DFT results

| Crystal | Symmetry | System | Theory | Net magnetic moment [μB per atom] |
|---|---|---|---|---|
| MnCaCsCl6(100) | #5 | 6.9-Å-thick slab | HSE | 0.44 |